Computed values

We ran r2SCAN meta-GGA on ScSn₂ in Cmcm and found that its volume is 24 Å3/atom.
We ran r²SCAN+U on CuMg₁₄ZnO₁₆ in Pmmm and found that its bulk modulus B is 169 GPa.
We ran r2SCAN meta-GGA on Sc2(CN2)3 in R-3c and found that its a-axis lattice thermal conductivity at 300 K (r2SCAN, phonon BTE) is 3.96 W m⁻¹ K⁻¹, its BTE-calculated b-direction phonon thermal conductivity κ_ph at 300 K in r2SCAN is 3.96 W m⁻¹ K⁻¹, its lattice thermal conductivity along [001] at 300 K obtained by solving the BTE with r2SCAN force constants is 5.76 W m⁻¹ K⁻¹, its Λ at κ_cum/κ_L = 0.5 (r2SCAN phonon BTE, 300 K) is 13.2 nm, its isotropic average of the lattice thermal conductivity tensor at 300 K without isotopic disorder (phonon Boltzmann equation, r2SCAN meta-GGA) is 4.56 W m⁻¹ K⁻¹ and its τ_4ph⁻¹/τ_tot⁻¹ for heat-carrying modes (r2SCAN-BTE, T = 300 K) is 43.4 %.
We ran r2SCAN meta-GGA on ScMoSi in P4/nmm and found that its net transport spin polarization along the majority-spin direction is -4 %, its lowest intraband plasma frequency over all polarization directions is 3.34 eV, its largest plasma energy ħω_p along any direction is 4.58 eV, its resistivity × mean free path (ρλ) is 13.7 10⁻¹⁶ Ω m², its ρ × λ (best axis) is 11.9 10⁻¹⁶ Ω m² and its ρλ figure of merit along the least favorable axis is 19.3 10⁻¹⁶ Ω m².
We ran r2SCAN meta-GGA on the (203) surface of Th3OsPt2 in Pnma and found that its surface formation energy is 1.0 J m-2.
We ran DFT (PBEsol) on aluminum diboride (AlB₂) in P6/mmm and found that its volume is 8 Å3/atom.
We ran r2SCAN meta-GGA on SmAg₂Ge₂ in I4/mmm and found that its electron-phonon resistivity at 300 K along the direction of highest conductivity is 15.11 μΩ·cm.
We ran strained cells' levels (r²SCAN, without spin-orbit coupling) on ordered ZnTe₀.₅Se₀.₅ in R3m and found that its hole deformation potential is 3.3 eV.
We ran r2SCAN meta-GGA on langasite-type BTGS and found that its lattice thermal conductivity along the most conductive direction at 300 K (BTE, r2SCAN) is 3.79 W m⁻¹ K⁻¹.
When the SnTe₅ (111̄) surface in P2/m is calculated with r2SCAN meta-GGA, the surface formation energy is 0.2 J m-2.
When Fe₄Ni₅ in I4/mmm is calculated with r²SCAN+DMFT at 600 K with a fixed double counting, the light transmittance τ_v (metal film, thickness 10 nm, DMFT) is 23 %, the E_g from paramagnetic DMFT optics is 0.0 eV, the conductivity spectral weight from 0 to 0.5 eV in DMFT, normalised to its band-theory value is 61 %, the DMFT absorption coefficient at 5000 nm is 34.6 per μm, the 5000 nm optical reflectivity within DMFT is 87 % and the flat-surface solar absorptivity calculated by DMFT is 28.8 %.
When ordered Mg₀.₅Zn₀.₅Te in P4̄m2 is calculated with r²SCAN+rVV10, the bulk modulus B is 45 GPa.
When TiCuIn in Cmcm is calculated with r2SCAN meta-GGA (remark: the magnetic order is undecided), the max. atomic moment is 0.55 Bohr magnetons, the volume magnetization μ_0M is 0.00 T, the Fermi-level spin polarization magnitude is 0.00 % and the magnetic energy difference ΔE = E_other − E_FM (lowest-energy other order) is -3 meV per magnetic atom.
When CsErSe₂ in R3̄m is calculated with HSEsol (remark: without LO-TO splitting), the top zone-centre optical mode is 176 1/cm.
When YZrNi2P2 in P63/mmc is calculated with r2SCAN meta-GGA, the net magnetization is 0.0 Bohr magnetons per atom.
When AgGaCr₄S₈ in F4̄3m is calculated with r2SCAN meta-GGA, the theoretical bandgap energy is 1.2 eV.
When Ca₃Al₂P₄ in C2/c is calculated with HSE06 with spin-orbit coupling where it matters, averaged at 300 K, over all directions, the average hole effective mass (HSE06) is 0.41 m₀.
When HgZn3Te4 in I-42m is calculated with r²SCAN+rVV10 (remark: without LO-TO splitting), the top zone-centre optical mode is 191 1/cm.
When the CaIrO3-type iron(III) oxide (023) surface is calculated with r²SCAN+U (remark: may be polar), the surface formation energy is 1.0 J m-2. Experiment gives Fe2O3 (R-3c) a mean surface energy of 1.357 J/m².
We ran Boltzmann equation in r²SCAN on Th₃WN₆ in Cmc2₁ and found that its wave-like tunneling fraction of the lattice thermal conductivity at 300 K from the Boltzmann transport equation with r2SCAN is 4.76 %, its κ_L,max/κ_L,min at 300 K (r2SCAN, BTE) is 1.71, its lattice thermal conductivity along the least conductive direction at 300 K (BTE, r2SCAN) is 3.85 W m⁻¹ K⁻¹, its ⟨Γ/ω⟩ (phonon BTE, r2SCAN, 300 K) is 1.53 %, its average lattice thermal conductivity at 300 K from the Boltzmann transport equation with r2SCAN is 5.20 W m⁻¹ K⁻¹ and its r2SCAN orientationally averaged lattice thermal conductivity κ_lat for 20 nm grains at 300 K is 1.79 W m⁻¹ K⁻¹.
We ran r2SCAN meta-GGA on the Mn₅Co₆As (010) surface in Cmmm and found that its surface formation energy is 2.0 J m-2.
We ran r2SCAN meta-GGA on InGaTe in P3m1 and found that its shear modulus G is 19 GPa and its Young's modulus of elasticity is 48 GPa.
When pyrope (Mg₃Al₂Si₃O₁₂) is calculated with HSE06 hybrid DFT, the theoretical bandgap energy is 7.1 eV. In experiments on it, the band gap is 8.7 eV (pyrope, 300 K, normal-incidence specular reflectance).
When Mg₂ZrN₂ in P3̄m1 is calculated with r²SCAN+rVV10, the volume is 14 Å3/atom.
We ran r2SCAN meta-GGA on LiBeSb in P6₃mc and found that its net magnetization is 0.0 Bohr magnetons per atom.
We ran G₀W₀@r²SCAN (with r²SCAN's spin-orbit coupling added) on SrSiO3 in Pm-3m and found that its theoretical spin-orbit-corrected G0W0 minimum direct gap is 6.58 eV and its theoretical ΔE_g (direct minus fundamental, SOC-corrected G0W0) is 0.72 eV.
We ran HSE06 hybrid DFT on Ba₅NbN₅ in Pbcm and found that its theoretical minimum direct energy gap is 2.05 eV.
We ran Boltzmann equation in r²SCAN, with Li's mass set to 85.5 on Li₂B₂S₅ in Cmcm (temperature: 300, mass of: Li, mass: 85.5) and found that its κ_l,avg (300 K, BTE, r2SCAN, mass of one element modified) is 1.21 W m⁻¹ K⁻¹, its lattice thermal conductivity along the most conductive direction at 300 K (BTE, r2SCAN, atomic mass of one element changed) is 1.42 W m⁻¹ K⁻¹, its κ_lat along the lowest-conductivity axis (T = 300 K, BTE, r²SCAN, mass of one atomic species changed) is 0.99 W m⁻¹ K⁻¹, its lattice thermal conductivity anisotropy κ_max/κ_min at 300 K with one element's mass changed (BTE, r2SCAN) is 1.43, its orientationally averaged lattice thermal conductivity κ_l at 300 K with monoisotopic elements and mass substitution on one species (Peierls–Boltzmann equation, r2SCAN) is 1.25 W m⁻¹ K⁻¹ and its mean relative phonon linewidth at 300 K (BTE, r2SCAN, one element's mass changed) is 5.10 %.
We ran r²SCAN+rVV10 on Nd₃Bi₂Se in P3̄m1 and found that its shear modulus G is 38 GPa and its Young's modulus of elasticity is 94 GPa.
We ran DFT (PBEsol) on Zr₅Al₂C₃ in R3̄m and found that its line resistivity at 8 nm linewidth and 300 K (square cross-section) is 27.9 μΩ·cm.
When the Sc₃IrZn₂ (151) surface in Cmmm is calculated with r2SCAN meta-GGA, the E_vac − E_F is 3.8 eV.
When Ba4Nb2WO12 in R-3m is calculated with r²SCANh, the volume is 14 Å3/atom.